Simulation summary

La$_2$Nb$_3$O$_8$S$_2$ in Pnnm, No. 58 by r2SCAN meta-GGA → electrons per atom (filled shells, O 2p) 4.8, band centre from the valence band top (filled shells, O 2p) -4.94 eV, electrons per atom (filled shells, S 3p) 4.6, band centre from the valence band top (filled shells, S 3p) -2.70 eV